Within rev-vdW-DF2 on r2SCAN+rVV10 geometries, one Kr atom in normal-density amorphous SiO2 generated by bond switching (at one cell's bottleneck, in a ring of 7 Si and 7 O atoms, centred 2.3 Å from the nearest atom of the undisturbed glass, closest contact Kr to O 2.68 Å) (remark: the same calculation in r2SCAN+rVV10 missed its lab check on average over such films; the glass is a bond-switching model) is found to have a barrier to permeation (highest point of the easiest path through the glass, relative to the free gas) of 1.57 eV and a barrier to diffusion (highest point of the easiest path through the glass, relative to the lowest site) of 1.63 eV.